DFT results

clean monoclinic ZrO2(-111), ordered monolayer of the thiol C11H24S (R-SH → RS* + H*, R = undecyl, H* on a surface anion), 4.51 molecules per nm², 2 per cell; r²SCAN+rVV10 on rev-vdW-DF2 geometries (remark: not checked against measurements; protons moved, so the layer isn't quite the equation's product); reaction energy per molecule relative to the uncoated surface and gas-phase molecules (negative = favorable): -2.10 eV
the reaction cyclo[C(CH2CH3)(O)CHCHCHCHCH]* → PhEt* + O* on Mo(321), PhEt: ethylbenzene; rev-vdW-DF2 (remark: not checked against measurements); energy change of the surface reaction, each species adsorbed on its own: -1.53 eV
gas-phase protolysis Rh(cod)Cp + CH3OH → Rh(CH3O)(cod) + CpH, cod: 1,5-cyclooctadiene; transition-state theory with Eckart tunneling on PW6B95-D3(BJ)//ωB97X-D3(BJ) (remark: the same calculation in ωB97M-V missed its lab check on rates); log₁₀ of the rate coefficient in cm³ molecule⁻¹ s⁻¹ at 100 °C in the high-pressure limit: -31.7; log₁₀ of the rate coefficient in cm³ molecule⁻¹ s⁻¹ at 200 °C in the high-pressure limit: -28.0; log₁₀ of the rate coefficient in cm³ molecule⁻¹ s⁻¹ at 300 °C in the high-pressure limit: -25.6; log₁₀ of the rate coefficient in cm³ molecule⁻¹ s⁻¹ at 400 °C in the high-pressure limit: -24.0
Si, defect pair of gold on a lattice site and carbon on a lattice site, charge -1, spin 1, about C3v symmetry, nucleus: Si with 4 Si at 2.36 Å, 7.69 Å from the atom with the most spin, mean of 6 alike; HSE06; net unpaired spin inside the atomic Voronoi polyhedron: 0.014 electrons; s contribution to the site's PAW-sphere spin magnetisation: 0.001 electrons; integrated p spin density inside the atomic PAW sphere: 0.005 electrons
isolated system of one neutral carbon atom and one neutral gold atom, lowest electronic state found, head-on collision, by centre-of-mass energy; scalar-relativistic CCSD(T) (remark: not checked against measurements); classical turning point at 1000 eV: 0.4527 angstrom; classical turning point at 3000 eV: 0.3009 angstrom
amorphous InGaZnO4 generated with a cooling rate of 3 K/ps, O atom (bonded to 2 In, 1 Ga and 1 Zn; 3.95 Å from the defect) at interstitial H (charge -1; as H on metal; nearest metals Zn at 1.7 Å, In at 1.8 Å, In at 2.8 Å, Ga at 3.3 Å and Zn at 3.5 Å); r2SCAN (remark: such values missed their lab check; a learned potential made the glass; usually not the lowest form at this charge); ¹⁷O NMR quadrupolar coupling parameter C_Q: -2.89 MHz; electric field gradient asymmetry parameter: 0.79
bare (0001) face of cobalt, reaction HfCl4 → HfCl3* + Cl* at a full inhibitor layer of butanethiol (bound by BuSH → C4H9S* + ½ H2; 6.1 per nm²), 1.47 nm² cell; optB88-vdW//r²SCAN+rVV10 (remark: not checked against measurements; an inhibitor lifts off the surface, over an unknown barrier; from a constrained structure, not a true saddle; includes a rearrangement of the surface); ΔE‡ relative to the separated reactants: 1.97 eV; activation energy from the adsorbed state: 2.37 eV; TS energy on the inhibited surface relative to that on the uninhibited surface, each at its best site: 3.72 eV
gas-phase oxidative addition Ru(cod)(CO)2 + H2 → RuH2(cod)(CO)2, cod: 1,5-cyclooctadiene; ωB97M-V//ωB97X-D3(BJ) (remark: this method missed its lab check on transition metals' reaction enthalpies); reaction enthalpy ΔHr (298 K): -100.4 kJ mol⁻¹; reaction Gibbs free energy (T = 100 °C, p = 1 bar): -51.8 kJ mol⁻¹; reaction Gibbs free energy (T = 200 °C, p = 1 bar): -38.5 kJ mol⁻¹; reaction Gibbs free energy (T = 300 °C, p = 1 bar): -25.0 kJ mol⁻¹; reaction Gibbs free energy (T = 400 °C, p = 1 bar): -11.6 kJ mol⁻¹
adsorbate-free Ru (0001) facet, C atom (in C8H20N2Si; bonded to N and 3 C; C-N 1.51 Å, C-C 1.52 to 1.53 Å) of reacted SiH2(NHtBu)2 (split into C8H21N2Si (on Ru) and H (on Ru)), coverage 0.63 per nm²; r²SCAN ΔSCF on r²SCAN+rVV10 geometries (remark: its lab check passed, but had no case like this; other products may be lower); C 1s BE (vs. EF, one-point calibration to experiment): 286.05 eV
Ta (Im-3m, cubic), diffusion of interstitial hydrogen; RPBE on rescaled r²SCAN geometries (remark: the same calculation in r2SCAN missed its lab check on activation energies); 3D migration energy barrier Em without zero-point correction: 0.18 eV; migration energy Em for three-dimensional diffusion including r2SCAN ZPE: 0.14 eV
the aqueous equilibrium [Sn(NH3)4]²⁺ + NH3 ⇌ [Sn(NH3)5]²⁺; ωB97M-V/C-PCM//B3LYP-D4 with no outer waters (remark: the same calculation in ωB97M-V/SMD missed its lab check); log K for binding at 25 °C: -1.2
gaseous TiHF2, name: difluorohydridotitanium; ωB97M-V//ωB97X-D3(BJ); Ti 3d contribution to the orbital from which the electron is removed in vertical ionisation: 73 %; Ti 4s contribution to the orbital from which the electron is removed in vertical ionisation: 15 %; weight of the vertical-ionisation hole orbital outside the span of the occupied free-atom shells: 6 %; RMS radius of the orbital vacated by vertical ionization: 1.2 angstrom
4H-Ag (P63/mmc), r2SCAN structure; PBEsol; mean Fermi velocity vF: 13.9 ×10⁵ m/s
bare (111) face of copper, pyridine adsorbed, 0.88 nm² cell; transition-state theory on r²SCAN+rVV10; Arrhenius Ea for molecular desorption at 250 °C: 0.86 eV; log10 of the prefactor of molecular desorption in s⁻¹ at 250 °C: 16.4; decadic logarithm of the molecular desorption rate constant in s⁻¹ at 150 °C: 6.1; decadic logarithm of the molecular desorption rate constant in s⁻¹ at 250 °C: 8.1; decadic logarithm of the molecular desorption rate constant in s⁻¹ at 350 °C: 9.4; decadic logarithm of the molecular desorption rate constant in s⁻¹ at 450 °C: 10.4
Au_4/WC(0001)-W (clean surface, W-terminated), lowest form found, unreacted with the surface; RPBE (remark: the same calculation in r2SCAN+rVV10 missed its lab check; a larger cell may hold a lower, longer shape); energy per atom to break the cluster up completely into isolated adatoms on the surface: -0.05 eV; ΔE for detaching one adatom to infinite separation on the surface: -0.04 eV; per-atom energy with the bulk metal as zero: -0.52 eV; cohesive energy per atom of the adsorbed cluster, including its bonding to the surface, vs. free atoms (positive = bound): 2.98 eV; energy required to break up into separate 2- and 2-atom clusters on the surface: 0.02 eV
H-passivated Ge(110), reaction SiH2Cl2(g) + H* → SiH2Cl* + HCl(g) (exchange with a surface group; the two bonds swap partners) at a surface Ge atom, 1.36 nm² cell; transition-state theory on ωB97M-V//r²SCAN+rVV10 (remark: not checked against measurements); log10 r (r in s⁻¹ per free site), from the gas phase at 1 Torr and 300 °C: -17.2; log10 r (r in s⁻¹ per free site), from the gas phase at 1 Torr and 400 °C: -14.3; log10 r (r in s⁻¹ per free site), from the gas phase at 1 Torr and 500 °C: -12.1; log10(k/s⁻¹) from the adsorbed state at 300 °C: -8.8; log10(k/s⁻¹) from the adsorbed state at 400 °C: -5.6; log10(k/s⁻¹) from the adsorbed state at 500 °C: -3.3
breakup of the free negative ion OsO2F⁻ into OsOF and O⁻ fragments; ωB97M-V//ωB97X-D3(BJ) (remark: not checked against measurements; unsure, as CCSD(T) disagrees); fragmentation energy at 0 K: 6.95 eV
dissociation of adsorbed C2H6 into 2 adsorbed CH3 on Si-terminated TiSi(210) (b < c < a setting); harmonic transition-state theory on rev-vdW-DF2 (remark: this method missed its lab check on barriers); log10 of the forward rate constant in s⁻¹ at 200 °C: -12.8; log10 of the forward rate constant in s⁻¹ at 300 °C: -8.5; log10 of the forward rate constant in s⁻¹ at 400 °C: -5.5; log10 of the reverse reaction rate per site in s⁻¹ at unit coverages and 300 °C: -3.9; log10 of the reactive uptake coefficient per gas-surface collision at T = 300 °C: -20.5
rearranged form of α-cristobalite SiO2(101) with NH2, recoil ejection of H from the surface, kick along the outward normal to the H atom, which has 1 H-N bond to the surface and is outermost, 1.63 nm² cell at 0 K; r²SCAN+rVV10 on r²SCAN geometries (remark: not checked against measurements); unrelaxed binding energy of H (cost of removal as a neutral atom, all atoms fixed): 5.12 eV
pristine C54 TiSi2(001), surface Si atom (bonded to 4 Ti, and to Si of the adsorbate; 0.1 Å above the adsorbate-free surface's top heavy atom) beside reacted SiHMe3 (split into C3H9Si (on Si and Ti) and H (on Si and Ti)), coverage 0.64 per nm²; PBEsol ΔSCF on r²SCAN+rVV10 geometries (remark: its lab check passed, but had no case like this; the thin slab distorts; the surface is metastable, as it has a lower form; other products may be lower); Si 2p3/2 BE (vs. EF, one-point calibration to experiment): 99.35 eV; Si 2p3/2 binding energy shift relative to the substrate peak: 0.19 eV
NbAs (I41md), free-standing 1.77 nm thick (001) film, 12 atomic layers, unlike faces with the top one Nb-terminated, with 8.3 N atoms/nm² adsorbed in an ordered layer on the top face; PBEsol + non-self-consistent spin-orbit coupling on rescaled r²SCAN geometries; DOS at EF per conductor atom: 0.370 states/(eV atom)
the aqueous equilibrium [Cu(C3H4N2)(H2O)2]⁺ ⇌ [Cu(C3H4N2)(OH)] + H2O + H⁺, ligand, in any protonation state: imidazole; r²SCAN-D4/SMD//B3LYP-D4 with no outer waters and a literature proton hydration energy (remark: the same calculation in ωB97M-V/SMD missed its lab check; the method's mean absolute error on like measurements is 4.0 log units); pKa (25 °C): 6.1
dissociative electron capture by gaseous WO2(NH2)2 to give WO(NH2)2 + O⁻; PBE0-D3(BJ)//ωB97X-D3(BJ) (remark: not checked against measurements); thermodynamic threshold (T = 0 K): 5.80 eV
non-polar orthorhombic (Pbcn) HfO2 with N on 3.12% of the anion sites and compensating vacancies on 1.56% of the O sites, stress-free, Hf32O61N2 cell; r²SCAN+rVV10 (remark: not checked against measurements); shortest lattice parameter of the pseudocubic cell: 4.920 angstrom; length of the middle pseudocubic axis: 5.205 angstrom; longest pseudocubic lattice constant: 5.693 angstrom
Pd2Si (P-62m, hexagonal), diffusion of interstitial oxygen, at the highest saddle for diffusion in three dimensions, O next to 1 Si and 1 Pd; r2SCAN; smallest ħω of the three localized O modes in a rigid host lattice: 50 meV; second-lowest of the three local vibrational mode energies of O (host atoms fixed): 60 meV; highest O vibrational frequency ħω in the rigid-lattice approximation: 85 meV
single Mo adatom on the V(110) surface; r²SCAN+rVV10 (remark: this method missed its lab check on metal adatoms; the slab's magnetism may be an artefact); atomic adsorption energy with respect to the isolated atom (negative means binding): -4.571 eV
H2O/2OH defect from one additional water molecule in amorphous In-Ga-Zn-O (cation composition 3:1:1), at a site beside a void where it rests at charge 0 as a whole molecule, with O bonded to In at 2.33 Å, In at 2.59 Å, Fermi level at the conduction band minimum, against water vapour; HISS (remark: a learned potential made the glass; not checked against measurements, and a related check on crystals missed; without dispersion; one site in one model); E_f (q = 0): -0.68 eV
interfacial O at coincident Ir(111)/TiN(001), one solute atom per 1.02 nm², matched at 16:11 surface cells, rotated by 4.3°, TiN strained by 3.6% and 0.3%; PBEsol (remark: the same calculation in r2SCAN missed its lab check; an idealized interface, with no sites tried inside the TiN); ΔW_sep per solute atom (Rice-Wang), solute on the Ir fracture surface, negative for embrittlement: -1.40 eV
gas-phase reaction Ir(EtCp)(chd) → Ir(EtCp) + chd, chd: 1,3-cyclohexadiene; a collision-limit estimate on ωB97M-V//PBE0-D3(BJ) (remark: not checked against measurements); maximum possible log10 k∞ at 200 °C, k∞ in s⁻¹: -28.4; maximum possible log10 k∞ at 300 °C, k∞ in s⁻¹: -19.7; maximum possible log10 k∞ at 400 °C, k∞ in s⁻¹: -13.6
isolated system of one neutral calcium atom and one neutral iron atom, lowest electronic state found, head-on collision, by centre-of-mass energy; scalar-relativistic LDA (remark: not checked against measurements); classical turning point at 1 eV: 1.535 angstrom; classical turning point at 3 eV: 1.449 angstrom; classical turning point at 10 eV: 1.295 angstrom; classical turning point at 30 eV: 1.114 angstrom; classical turning point at 100 eV: 0.884 angstrom; classical turning point at 300 eV: 0.689 angstrom
B2 YMg (Pm-3m), r2SCAN structure; LAK + Boltzmann transport with a constant mean free path (remark: not checked against measurements); orbital MR (B ⊥ I, Bλ = 100 T nm, three-axis average): 0.82 %; orbital MR (B ⊥ I, Bλ = 1000 T nm, three-axis average): 15 %; orbital Δρ/ρ (B ∥ I, three-axis average, Bℓ = 100 T nm): 0.39 %; orbital Δρ/ρ (B ∥ I, three-axis average, Bℓ = 1000 T nm): 6.3 %
SiH2F2_ads → SiHF2_ads + H_ads on silicon-terminated Mo3Si(110); r²SCAN+rVV10//rev-vdW-DF2 (remark: not checked against measurements); energy change of the surface reaction, each species adsorbed on its own: 0.45 eV